Simulation summary

h-BN (space group P63/mmc), O on N's site next to Si on B's site, at the measured lattice, charge -2, C1 symmetry by HSE06 => d_min(O–B) at the defect 1.345 Å